Within HSE, a C substitutional on N (next to 2 Ge and 2 Si) in SnGe2Si3N8 in Imm2 (1 in 16) (remark: doubtful: the run may have ended in a false, metastable or unconverged electronic or spin state) is found to have a theoretical largest energy gap near the Fermi level of 2.314 eV, a net spin magnetic moment per cell of 0.000 Bohr magnetons and a largest local spin magnetic moment μ_spin of 0.000 Bohr magnetons.